DFT results

non-crystalline InGaZnO4, O atom (bonded to 3 In and 1 Zn; 3.11 Å from the defect) at an O vacancy holding one H (charge -1; as H on metal; the missing O was bonded to 1 In and 2 Ga; nearest metals Ga at 1.7 Å, Ga at 1.8 Å, In at 2.4 Å, Zn at 2.8 Å and Zn at 3.2 Å)
functional: r²SCAN
remark: such values missed their lab check; a learned potential made the glass; metals trap two of the electrons, and in HSE06 such forms are almost never as stable as charge +1
NQCC C_Q for ¹⁷O: -2.46 MHz
asymmetry parameter η of the electric field gradient tensor: 0.77

amorphous InGaO_x (In/Ga = 1/5), O atom (bonded to 1 In and 2 Ga; 3.18 Å from the defect) at an O vacancy (charge 0; the missing O was bonded to 1 In and 2 Ga; nearest metals Ga at 1.4 Å, In at 2.0 Å, Ga at 2.7 Å, Ga at 2.9 Å and Ga at 3.3 Å)
functional: HSE06 on r2SCAN geometries
remark: such values missed their lab check; a learned potential made the glass
NQCC C_Q for ¹⁷O: 6.24 MHz

amorphous mixed oxide of indium, gallium and zinc in the atomic proportions 5:1:6, O atom (bonded to 1 In, 1 Ga and 1 Zn; 2.76 Å from the defect) at an O vacancy holding two H (charge 0; as two H on metals; the missing O was bonded to 4 Zn; nearest metals Zn at 1.9 Å, Zn at 1.9 Å, Zn at 1.9 Å, Zn at 2.2 Å and Ga at 3.5 Å)
functional: HSE06 on r2SCAN geometries
remark: such values missed their lab check; a learned potential made the glass
NQCC C_Q for ¹⁷O: 4.28 MHz

amorphous mixed oxide of indium, gallium and zinc in the atomic proportions 4:1:1, O atom (bonded to 2 In and 1 Ga; 3.69 Å from the defect) at interstitial H (charge +1; as a hydroxyl; nearest metals Zn at 2.4 Å, Zn at 2.5 Å, In at 2.6 Å, Ga at 2.6 Å and Ga at 2.8 Å)
functional: LAK on r2SCAN geometries
remark: such values missed their lab check; a learned potential made the glass
NQCC C_Q for ¹⁷O: 5.29 MHz

amorphous mixed oxide of indium, gallium and zinc in the atomic proportions 2:3:1, O atom (bonded to 2 In and 2 Ga; to 1 In and 2 Ga without the defect; 3.02 Å from the defect) at an O vacancy (charge +2; the missing O was bonded to 1 In and 2 Ga; nearest metals Ga at 1.9 Å, Ga at 2.3 Å, In at 2.5 Å, In at 3.0 Å and Ga at 3.2 Å)
functional: LAK on r2SCAN geometries
remark: such values missed their lab check; a learned potential made the glass
NQCC C_Q for ¹⁷O: -2.26 MHz

amorphous In-Zn oxide (In:Zn = 2:1), O atom (bonded to 4 In; 2.74 Å from the defect) at interstitial H (charge -1; as H on metal; nearest metals In at 1.9 Å, In at 2.0 Å, Zn at 2.9 Å, In at 3.1 Å and In at 3.1 Å)
functional: LAK on r2SCAN geometries
remark: such values missed their lab check; a learned potential made the glass; usually not the lowest form at this charge
NQCC C_Q for ¹⁷O: 1.67 MHz

amorphous InZnO_x (In/Zn = 1/1), O atom (bonded to 3 In; to 4 In without the defect; 3.27 Å from the defect) at interstitial H (charge -1; as a hydroxyl; nearest metals Zn at 2.3 Å, Zn at 2.5 Å, In at 2.8 Å, Zn at 3.3 Å and In at 3.3 Å)
functional: HSE06 on r2SCAN geometries
remark: such values missed their lab check; a learned potential made the glass; it may ionize in a larger cell; metals trap two of the electrons, and in HSE06 such forms are almost never as stable as charge +1
NQCC C_Q for ¹⁷O: 4.83 MHz

amorphous InGaO_x (In/Ga = 2/1), O atom (bonded to 1 In and 2 Ga; 3.35 Å from the defect) at an O vacancy (charge 0; the missing O was bonded to 2 In and 1 Ga; nearest metals Ga at 1.7 Å, In at 1.9 Å, In at 2.4 Å, In at 3.0 Å and Ga at 3.1 Å)
functional: r²SCAN
remark: such values missed their lab check; a learned potential made the glass
NQCC C_Q for ¹⁷O: 5.00 MHz
asymmetry parameter η of the electric field gradient tensor: 0.33

amorphous GaZnO_x (Ga/Zn = 1/2), O atom (bonded to 1 Ga and 3 Zn; 3.34 Å from the defect) at an O vacancy holding two H (charge 0; as two H on metals; the missing O was bonded to 4 Zn; nearest metals Zn at 1.6 Å, Zn at 1.8 Å, Zn at 2.3 Å, Zn at 2.6 Å and Zn at 3.4 Å)
functional: HSE06 on r2SCAN geometries
remark: such values missed their lab check; a learned potential made the glass
NQCC C_Q for ¹⁷O: -3.00 MHz

amorphous InGaO_x (In/Ga = 3/1), O atom (bonded to 4 In; 2.71 Å from the defect) at interstitial H (charge +1; as a hydroxyl; nearest metals In at 2.4 Å, In at 2.4 Å, In at 2.8 Å, In at 2.9 Å and In at 2.9 Å)
functional: r²SCAN
remark: such values missed their lab check; a learned potential made the glass
NQCC C_Q for ¹⁷O: 1.52 MHz
asymmetry parameter η of the electric field gradient tensor: 0.18

amorphous Ga2O3, O atom (bonded to 3 Ga; 2.77 Å from the defect) (the lower in coupling of 2 such) at interstitial H (charge -1; as H on metal; nearest metals Ga at 1.6 Å, Ga at 2.5 Å, Ga at 3.0 Å, Ga at 3.2 Å and Ga at 3.3 Å)
functional: r²SCAN
remark: such values missed their lab check; a learned potential made the glass; usually not the lowest form at this charge; includes a lasting rearrangement of the glass
NQCC C_Q for ¹⁷O: 6.38 MHz
asymmetry parameter η of the electric field gradient tensor: 0.55

amorphous GaZnO_x (Ga/Zn = 2/1), O atom (bonded to 2 Ga and 1 Zn; 2.97 Å from the defect) at interstitial H (charge -1; as a hydroxyl; nearest metals Zn at 2.2 Å, Zn at 2.5 Å, Ga at 2.5 Å, Ga at 2.7 Å and Ga at 2.7 Å)
functional: LAK on r2SCAN geometries
remark: such values missed their lab check; a learned potential made the glass; the structure isn't a minimum in HSE06; metals trap two of the electrons; includes a lasting rearrangement of the glass
NQCC C_Q for ¹⁷O: 4.97 MHz